DFT results

* 4H-SiC (P63mc), S on C's site next to a vacancy of C, 4H polytype, charge +1, spin 1/2, on the hexagonal site of C and the quasi-cubic site of C, about Cs symmetry, nucleus: Si with 2 C at 2.01 Å, 1 Si at 2.33 Å and 1 S at 2.44 Å, 2.66 Å from the atom with the most spin: HSE06 (remark: the isotropic part lacks core polarization) ²⁹Si principal hyperfine coupling constant (smallest in magnitude) 48.1 MHz, intermediate-magnitude principal value of the ²⁹Si hyperfine tensor 67.2 MHz, silicon-29 hyperfine interaction along the principal axis of strongest coupling 74.5 MHz